{"compound": "p(2×1)-O/Mo(110) (0.5 ML, threefold hollow)", "system": "surface Mo atom (bonded to O and 10 Mo, and to O and Ru of the adsorbate; 1.1 Å below the adsorbate-free surface's top heavy atom) beside reacted RuO4 (split into O3Ru (on Mo) and O (on Mo)), 0.89 nm⁻² coverage", "method": "r2SCAN on r2SCAN+rVV10 geometries", "remark": "other products may be lower", "Bader charge of Mo (ground state) [e]": 0.72, "Bader charge of Mo (with the core hole, counting its charge) [e]": 0.26}